r2SCAN run on monoclinic CaLaMgTaO6 [Pc, monoclinic] finished: elastic constant (C44) = 102 GPa, elastic constant (C55) = 90.8 GPa, elastic constant (C66) = 74.3 GPa, elastic constant (C15) = 3.2 GPa, elastic constant (C25) = -1.4 GPa, elastic constant (C35) = 0.1 GPa
r2SCAN+U run on triclinic V5W3O20 [P1, triclinic] finished: elastic constant (C24) = 0.5 GPa, elastic constant (C25) = 9.5 GPa, elastic constant (C26) = -0.6 GPa, elastic constant (C34) = -0.3 GPa, elastic constant (C35) = -3.5 GPa, elastic constant (C36) = -0.7 GPa
r2SCAN run on monoclinic La3CoRu [P21/m, monoclinic] finished: elastic constant (C11) = 97.6 GPa, elastic constant (C12) = 40.2 GPa, elastic constant (C13) = 44.1 GPa, elastic constant (C22) = 71.3 GPa, elastic constant (C23) = 45.1 GPa, elastic constant (C33) = 48.4 GPa
r2SCAN+rVV10 run on C8H8Cl2N4Zn [Ccce] finished: elastic constant (C44) = 8.5 GPa, elastic constant (C55) = 21.2 GPa, elastic constant (C66) = 8.5 GPa